Simulation summary

| compound | symmetry | method | remark | relative energy E_rel (reference: I4/mcm structure) [meV/atom] |
|---|---|---|---|---|
| cubic strontium hafnium oxide | Pm-3m | DFT (LDA) | doubtful: it includes the strain energy of another functional's geometry | 39.79 |
| SrRuO3 (monostrontium ruthenate) | Cmcm | MS2 | doubtful: it includes the strain energy of another functional's geometry | 61.88 |